First-principles data

Cd3GeS3Te (Amm2) (on the lattice of Cd3SnS3Te) was studied in LDA, where its density of states N(E) averaged over approximately E_F ± 0.2 eV equals 0.102 states/eV per atom. Within r2SCAN-L, WAs (P4/nmm) is found to have a density of states N(E) averaged over approximately E_F ± 0.2 eV of 0.502 states/eV per atom and an average Fermi velocity of 6.018 10⁵ m/s. Within PBEsol, hexagonal InNi3 (No. 194) (moments aligned ferromagnetically) is found to have a density of states N(E) averaged over approximately E_F ± 0.2 eV of 1.133 states/eV per atom, a spin polarization ratio near the Fermi energy of -37.12 % and a max. atomic spin moment m_s of 0.167 Bohr magnetons. Within optB88-vdW, rhombohedral ZnCuNiY (No. 160) (under uniaxial strain of -1% in the [11-20] direction) is found to have a density of states N(E) averaged over approximately E_F ± 0.2 eV of 0.568 states/eV per atom and an average Fermi velocity of 5.124 10⁵ m/s. Within WC, tetragonal As2S2Te (No. 139) is found to have a density of states N(E) averaged over approximately E_F ± 0.2 eV of 0.322 states/eV per atom. orthorhombic Ge2Te2Se (No. 36) was studied in SG4, where its density of states N(E) averaged over approximately E_F ± 0.2 eV equals 0.395 states/eV per atom. rhombohedral AuPd3Mg4 (No. 166) was studied in HSE06, where its density of states N(E) averaged over approximately E_F ± 0.2 eV equals 0.298 states/eV per atom. orthorhombic TaSi2 (No. 63) (constrained to the ZrSi2 lattice) was studied in r2SCAN, where its density of states N(E) averaged over approximately E_F ± 0.2 eV equals 0.407 states/eV per atom. rhombohedral AlB3As4 (No. 160) (under uniaxial strain of +3% in the [1-100] direction) was studied in PBEsol, where its density of states N(E) averaged over approximately E_F ± 0.2 eV equals 0.062 states/eV per atom, its strain energy equals 8.022 meV per atom and its uniaxial stress σ (positive in tension) equals 5.599 GPa. Within SCAN, tetragonal SnTa (No. 139) (constrained to the VSn lattice) is found to have a density of states N(E) averaged over approximately E_F ± 0.2 eV of 0.767 states/eV per atom and an average Fermi velocity of 3.911 10⁵ m/s. Within WC, hexagonal PtSc6Se2 (No. 189) is found to have a density of states N(E) averaged over approximately E_F ± 0.2 eV of 1.190 states/eV per atom. hexagonal Sn2Hf6As (No. 189) was studied in MS-B86bl, where its density of states N(E) averaged over approximately E_F ± 0.2 eV equals 0.417 states/eV per atom. Co4Ga3Sn (P4/mmm) (-0.75% uniaxial strain along [100]) was studied in MS2, where its density of states N(E) averaged over approximately E_F ± 0.2 eV equals 0.439 states/eV per atom. cubic PtW3 (No. 223) ((001) in-plane biaxial strain of -1%) was studied in HSE06, where its density of states N(E) averaged over approximately E_F ± 0.2 eV equals 0.644 states/eV per atom. orthorhombic SnAg3Sr4 (No. 25) ((001) in-plane biaxial strain of +1%) was studied in r2SCAN, where its density of states N(E) averaged over approximately E_F ± 0.2 eV equals 0.683 states/eV per atom and its mean biaxial stress (tension positive) equals 0.503 GPa. tetragonal Pt4Ru5 (No. 139) (under uniaxial strain of +2% in the [110] direction) was studied in HSE06, where its density of states N(E) averaged over approximately E_F ± 0.2 eV equals 0.571 states/eV per atom, its strain energy equals 6.959 meV per atom and its uniaxial stress σ (positive in tension) equals 7.962 GPa. Zr2NiGeSi (C2/m) (-1.2% biaxial strain in the (001) plane) was studied in HSE06, where its density of states N(E) averaged over approximately E_F ± 0.2 eV equals 0.401 states/eV per atom, its strain energy equals 4.270 meV per atom and its mean biaxial stress (tension positive) equals -3.743 GPa. Within r2SCAN, monoclinic BiNb2O6 (No. 12) is found to have a density of states N(E) averaged over approximately E_F ± 0.2 eV of 0.423 states/eV per atom. tetragonal AlCoMn6 (No. 123) was studied in LDA (remark: doubtful), where its density of states N(E) averaged over approximately E_F ± 0.2 eV equals 1.291 states/eV per atom, its spin polarization ratio near the Fermi energy equals 31.43 % and its max. atomic spin moment m_s equals 1.704 Bohr magnetons. monoclinic Co3WNb (No. 9) was studied in HISS, where its density of states N(E) averaged over approximately E_F ± 0.2 eV equals 0.437 states/eV per atom. epsilon-SnAg3 (under biaxial strain of +2% in the (100) plane, other dimensions fixed) was studied in HSE06, where its density of states N(E) averaged over approximately E_F ± 0.2 eV equals 0.245 states/eV per atom, its strain energy equals 8.040 meV per atom and its mean biaxial stress (tension positive) equals 3.132 GPa. triclinic NiCuCl3I (No. 1) was studied in r2SCAN (remark: not the ground state), where its density of states N(E) averaged over approximately E_F ± 0.2 eV equals 0.328 states/eV per atom, its spin polarization ratio near the Fermi energy equals -79.36 % and its max. atomic spin moment m_s equals 1.561 Bohr magnetons. Within vdW-DF-cx, beta-MoGe2 (I4/mmm) (+1.5% uniaxial strain along [100]) is found to have a density of states N(E) averaged over approximately E_F ± 0.2 eV of 0.245 states/eV per atom, an average Fermi velocity of 3.839 10⁵ m/s, a strain energy of 2.788 meV per atom and a uniaxial stress σ (positive in tension) of 3.938 GPa. Within PBEsol, Co2NiCu3Sn2 (Pm) (-1% uniaxial strain along [001]) is found to have a density of states N(E) averaged over approximately E_F ± 0.2 eV of 0.752 states/eV per atom, a spin polarization ratio near the Fermi energy of -35.39 %, a max. atomic spin moment m_s of 0.978 Bohr magnetons, a strain energy of 0.672 meV per atom and a uniaxial stress σ (positive in tension) of -1.559 GPa.